Within B2GP-PLYP-D3(BJ)//ωB97X-D3(BJ), the gas-phase dissociation HfCl(OMe)3 → Hf(OMe)3 + Cl (remark: not checked against measurements) is found to have a bond dissociation energy at 0 K of 5.44 eV.
an interface-adjacent O vacancy in the Al$_{2}$O$_{3}$/4H-SiC(0001) heterostructure (amorphous Al$_{2}$O$_{3}$ on 4H-SiC(0001) (Si face), interface no. 1, 5.9 Å from the interface into the Al$_{2}$O$_{3}$, site with 3 Al nearest neighbours) was studied in TASK (remark: one site in one model; a metastable level in HSE06; includes a wider rearrangement of the stack; not converged with the cell's size; the same calculation in HSE06 missed its lab check), where its defect level (+1/0) above E$_{V}$ of 4H-SiC equals 1.33 eV.
Within transition-state theory on HSE06-D3(BJ)//r2SCAN+rVV10, the reaction [C6H5N]H* + Mo(NtBu)2(NMe2)2 → [C6H5N]Mo(NtBu)2(NMe2)* + HNMe2 (Mo(NtBu)2(NMe2)2 = bis(tert-butylimido)bis(dimethylamido)molybdenum) at a full inhibitor layer of aniline (bound by aniline + OH* → C6H6N* + H2O; 4.5 per nm²), less one molecule per cell, on amorphous Al$_{2}$O$_{3}$ with 7.2 OH per 100 Å² of surface (10 Pa gas pressure, 1.11 nm² cell) (remark: not checked against measurements; one patch of a glass that a learned potential made; the slab has a lower form; with estimated vibrations) is found to have a lg(k$_{rev}$/s⁻¹), T = 250 °C of 9.7 and a log10 of the reaction probability at 250 °C of -28.6.
Within DD-PBE0, an O vacancy occupied by a single H atom in amorphous In-Ga-Zn-O (In:Ga:Zn = 1:2:1) (E$_{F}$ − E$_{CBM}$ = 0, vs. ½O$_{2}$ and ½H$_{2}$) (remark: a learned potential made the glass; not checked against measurements; some of its traps are shallow in r2SCAN, and may ionise in a larger cell) is found to have a standard deviation of the site-dependent formation energy for the charge state q = -1 of 0.53 eV.
A Mo atom (in F6Mo; bonded to 6 F, and to O of the surface) of reacted MoF6 (turned into F6MoO (with O from the slab, on In and Zn)) on a-InGaZnO$_{4}$ functionalized with OH at 6.9 groups/nm² (adsorbate coverage of 0.86 per nm²) was studied in HSE06 ΔSCF on r2SCAN+rVV10 geometries (remark: its lab check passed, but had no case like this; one small patch, and a learned potential made the glass; the surface is metastable, as it has a lower form; its calibration, in a metal, may not carry over; other products may be lower; less sure, as electrons probably drifted into a level that the hole pulls down; functionals disagree widely; less sure for a transition metal in a compound), where its Mo 3d5/2 XPS binding energy referred to the vacuum level of the surface before adsorption and calibrated to a single measured peak equals 240.08 eV.
Os2Al3-type Ru2Al3(110) with a flat, clean surface (primitive surface cell) was studied in DFT-r2SCAN (remark: not checked against measurements), where its proportion of electrons scattered into another band on reflection equals 0.39.
Within r2SCAN + Boltzmann transport with a constant relaxation time, LiIrSn$_{4}$ in I4/mcm, #140 (geometry optimized at the r²SCAN level) (remark: this method missed its lab check on Hall coefficients for a constant mean free path; the mean Hall coefficient's sign depends on the scattering that is assumed; so anisotropic that a polycrystal's value can lie far from the mean) is found to have an ordinary R$_{H}$ at 295 K (H ∥ a, low-field limit, negative if electron-like) of 9.60 ×10⁻¹⁰ m³/C, a normal Hall coefficient at 295 K in a weak magnetic field parallel to c (negative for n-type conduction) of 5.16 ×10⁻¹⁰ m³/C and a directionally averaged low-field Hall coefficient R$_{0}$ at T = 295 K of 8.12 ×10⁻¹⁰ m³/C.
the elementary step CHC(O)CHCO* + O* → CC(O)CHCO* + OH* on Ru(10$\bar{1}$1) was studied in r2SCAN+rVV10//rev-vdW-DF2 (remark: the same calculation in rev-vdW-DF2 missed its lab check), where its E$_{act}$ vs. separately adsorbed reactants equals 1.72 eV.
Within HISS + transition-state theory with a kT/h prefactor, oxygen atom at a regular site near the amorphous HfO$_{2}$/amorphous InGaZn$_{4}$O$_{7}$ interface (2.0 Å into the amorphous InGaZn4O7 from interface 2, total charge +1, reaction: O-H → H on another O, sought towards the channel's middle) (remark: one path at one site in one model; not checked against measurements) is found to have a log10(k$_{reverse}$ [s⁻¹]) at 125 °C, incl. ZPE of -1.0 and a log10(k$_{reverse}$ [s⁻¹]) at 400 °C, incl. ZPE of 4.9.
Within a collision-limit estimate on CCSD(T)//PBE0-D3(BJ), the gas-phase reaction Ni(C2H4)(CO)3 → Ni(CO)3 + C2H4 (remark: not checked against measurements) is found to have a log₁₀ of the upper-bound high-pressure-limit rate coefficient in s⁻¹ at 200 °C of 8.2, a log₁₀ of the upper-bound high-pressure-limit rate coefficient in s⁻¹ at 300 °C of 9.8 and a log₁₀ of the upper-bound high-pressure-limit rate coefficient in s⁻¹ at 400 °C of 11.0.
Within transition-state theory with Eckart tunneling on CCSD(T)//ωB97X-D3(BJ), gas-phase silyl group transfer between SiH$_{3}$N(CH$_{3}$)$_{2}$ and SiHCl$_{3}$ producing CH$_{3}$N(CH$_{3}$)SiH$_{2}$SiCl$_{3}$ and H$_{2}$ (remark: not checked against measurements) is found to have a log10(k$_{∞}$/cm³ molecule⁻¹ s⁻¹) at 100 °C of -47.0, a log10(k$_{∞}$/cm³ molecule⁻¹ s⁻¹) at 200 °C of -40.4, a log10(k$_{∞}$/cm³ molecule⁻¹ s⁻¹) at 300 °C of -36.0 and a log10(k$_{∞}$/cm³ molecule⁻¹ s⁻¹) at 400 °C of -33.0.
$\mathrm{Mo_{Zr}}$ in monoclinic zirconia (total spin moment of 0 μB in the +2 charge state and 1 μB in the +1 charge state) was studied in DFT-r2SCAN (remark: this method missed its lab check), where its ε(+2/+1) − E$_{v}$ equals 1.60 eV and its E$_{c}$ − ε(+2/+1) equals 2.55 eV.
The initial uptake of (cyclopentadienyl)trimethoxohafnium with no inhibitor on native copper oxide, modeled as Cu$_{2}$O(100) with 5.6 bridging OH groups per nm², versus amorphous SiO$_{2}$ with 4.1 OH groups per nm² (at 10 Pa precursor) was studied in transition-state theory on rev-vdW-DF2//r2SCAN+rVV10 (no better than guessing on published processes) (remark: this method missed its lab check on sticking probabilities; first steps on ideal surfaces, not a film's selectivity; one patch of a glass that a learned potential made; the slab has a lower form; this approach missed its lab check on selectivity), where its log₁₀(r(oxidised Cu)/r(SiO$_{2}$)), T = 150 °C equals -0.1, its log₁₀(r(oxidised Cu)/r(SiO$_{2}$)), T = 250 °C equals -0.6 and its log₁₀(r(oxidised Cu)/r(SiO$_{2}$)), T = 350 °C equals -0.5.
Within LAK on r2SCAN geometries, an O atom (bonded to 2 In and 2 Zn; to 2 In and 1 Zn without the defect; 3.27 Å from the defect) at an O vacancy (charge +2; the missing O was bonded to 1 In, 1 Ga and 2 Zn; nearest metals Zn at 2.4 Å, In at 2.4 Å, Zn at 2.6 Å, Ga at 2.8 Å and Ga at 3.6 Å) in amorphous phase of In-Ga-Zn-O with 1:1:2 cation stoichiometry (remark: such values missed their lab check; a learned potential made the glass; includes a lasting rearrangement of the glass) is found to have an oxygen-17 quadrupolar coupling C_Q of 3.52 MHz.
Within DFT-r2SCAN, the bcc Mo(110) / 7 atomic planes of N-terminated rock-salt TiN(111) / bcc Mo(110) junction (listed from the bottom up, matched at 10:9:10 surface cells, strained by up to 0.9%, close-packed rows parallel) (remark: an idealized interface) is found to have a lower-interface interlayer spacing, Mo–TiN of 1.24 Å, a minimum Mo-N distance at the interface between the lower Mo and the TiN of 2.07 Å and a minimum Mo-Ti distance at the interface between the lower Mo and the TiN of 2.90 Å.
A free-standing 1.18 nm thick (111) film of Al3Sc in Pm-3m (5 atomic layers, with 3.5 O atoms/nm² adsorbed in an ordered layer on the top face, 300 K, current along [10-1]) was studied in DFT-r2SCAN (remark: not checked against measurements), where its ballistic conductance per unit width equals 4.78 G₀/nm, its specific ballistic conductance G$_{b}$/A equals 0.314 ×10¹⁵ S/m², its conductance per unit cross section relative to bulk in the ballistic limit equals 0.549, its (σ/τ)/(σ/τ)_bulk at equal constant τ equals 0.257 and its ballistic conductance relative to the clean film along the same crystal direction equals 0.923.